Computed values

interstitial N at the coincidence interface of Si-terminated CoSi2(111) with β-Si3N4(0001), one solute atom per 0.49 nm², matched at 4:1 surface cells, rotated by 0°, Si3N4 strained by -1.2% and -1.2%; r2SCAN meta-GGA (remark: not checked against measurements; an idealized interface, with no sites tried inside the Si3N4; depends on the coverage, as the cell is narrow; may not be fully relaxed; the fracture surfaces are metastable; holds only for this coverage, as the guest rebuilds the face; includes a transfer of charge that parted faces wouldn't have); free-surface segregation energy from its most stable form, which pushes one Co off its site into an interstice, in bulk CoSi2 (negative if bound) (solute on the Si3N4 fracture surface) -0.63 eV
amorphous In-Ga-Zn oxide (In:Ga:Zn = 2:1:3), O atom (bonded to 1 In and 2 Zn; 2.97 Å from the defect) at an O vacancy holding one H (charge +1; as H on metal; the missing O was bonded to 1 Ga and 3 Zn; nearest metals Zn at 1.8 Å, Zn at 2.0 Å, Zn at 2.3 Å, Ga at 2.9 Å and Zn at 3.4 Å); LAK on r2SCAN geometries (remark: such values missed their lab check; a learned potential made the glass); quadrupole coupling C_Q of ¹⁷O 5.05 MHz
C [Fd-3m], Be on C's site next to S on C's site, charge -1, spin 1/2, about Cs symmetry; DD-PBE0 on HSE06 geometries; net spin on all the Be atoms 0.01 electrons; net spin on all the C atoms 0.73 electrons; net spin on all the S atoms 0.27 electrons
free-standing (001) slab of tetragonal (P42/nmc) HfO2 with 6 cation layers, indexed on a 3.6 × 3.6 × 5.2 Å cell, with 2 × (O replaced by NH) on each face per 25 Å² cell; LDA on r2SCAN+rVV10 geometries (remark: not checked against measurements; the bare film is only metastable; it may have no barrier to the lower form; only metastable); energy change from the bare film (per O replaced by NH, taking up NH3 and giving off H2O, negative if favorable) 0.999 eV
Cl elimination from adsorbed IrCl3 to adsorbed IrCl2 on Si-terminated IrSi(011) (lattice axes b < a < c) carrying 12.7 H/nm², 1.57 nm² cell; harmonic transition-state theory on RPBE//rev-vdW-DF2 (remark: it may split as it lands; the barrier may be too high, as the path starts above the reactants' lowest state; no saddle, and the path may rise further; may be too fast, as any rise to the separated fragments isn't counted); log10 of the forward rate constant in s⁻¹ (200 °C) 3.5; log10 of the forward rate constant in s⁻¹ (300 °C) 5.3; log10 of the forward rate constant in s⁻¹ (400 °C) 6.5
alpha-quartz SiO2, Cu interstitial defect adjacent to a Ge dopant on a Si site (Cu_{i}–Ge_{Si}), charge 0, spin 1/2, about C1 symmetry, nucleus: Ge with 4 O at 1.76 to 2.09 Å and 1 Cu at 2.33 Å, part of the defect, 2.33 Å from the atom with the most spin; HSE06 hybrid DFT (remark: this charge is never the stable one); quadrupole coupling eQVzz/h of ⁷³Ge 42.1 MHz; field-gradient asymmetry η 0.37; net spin on the atom (in its Voronoi cell) 0.261 electrons; net s spin on the atom (in its PAW sphere) 0.122 electrons; net p spin on the atom (in its PAW sphere) 0.082 electrons; net d spin on the atom (in its PAW sphere) 0.008 electrons
the product complex of the gas-phase protolysis TaH3I2 + H2 → TaH4I + HI, singlet; ωB97X-D3(BJ); entropy at 298 K and 1 bar relative to the separated reactants -112.1 J/(mol K); total Hirshfeld charge on the first reactant's atoms 0.07 e
Ag [No. 225], vacant Ag site at the coherent twin boundary lying on the (111) plane; r2SCAN (VASP) (remark: not checked against measurements); segregation energy (on the site nearest the fault plane, negative if bound) -0.001 eV
a 2-atom Pd cluster on bare GaAs(110), lowest form found, unreacted with the surface; r2SCAN+rVV10 (remark: this method missed its lab check; an atom lies within the surface); binding energy per atom against isolated adatoms (positive if bound) -0.11 eV; energy to detach one atom as an isolated adatom -0.22 eV; binding energy per atom against free atoms (positive if bound) 3.82 eV
aluminum nitride AlN, Au dopant on an Al site (AuAl), charge +1, spin 3/2, about C3v symmetry, nucleus: N with 3 Al at 1.89 to 1.91 Å and 1 Au at 2.11 Å, 2.11 Å from the atom with the most spin, mean of 3 alike; HSE06 hybrid DFT; principal ¹⁴N hyperfine value (smallest in size) -0.13 MHz; principal ¹⁴N hyperfine value (middle in size) -0.87 MHz; principal ¹⁴N hyperfine value (largest in size) 18.1 MHz; core-polarization part of the isotropic ¹⁴N hyperfine coupling -7.79 MHz
amorphous Ga2O3, reaction Ga-O + HF → Ga-F + H-O of one molecule with one Ga-O bond, lowest found in a search over such bonds; rev-vdW-DF2 on r2SCAN+rVV10 geometries (remark: the same calculation in r2SCAN+rVV10 missed its lab check on reaction energies; a learned potential made the glass; the search is unsure in glasses with a metal; the attacked bond doesn't fully break); reaction energy (from the free gas and the empty glass, negative if favourable) -1.54 eV
amorphous indium gallium oxide with an atomic In:Ga ratio of 3:1, O atom (of a hydroxyl; neighbours In at 2.23 Å (which has 6 O), In at 2.24 Å (5 O), In at 2.35 Å (6 O); H at 1.027 Å; 1.03 Å from the defect) at interstitial H (charge -1; as a hydroxyl; nearest metals In at 2.3 Å, In at 2.4 Å, In at 2.7 Å, In at 2.9 Å and In at 2.9 Å); LAK on r2SCAN geometries (remark: such values missed their lab check; a learned potential made the glass; metals trap two of the electrons, and in HSE06 such forms are almost never as stable as charge +1); quadrupole coupling C_Q of ¹⁷O -3.46 MHz; field-gradient asymmetry η 0.30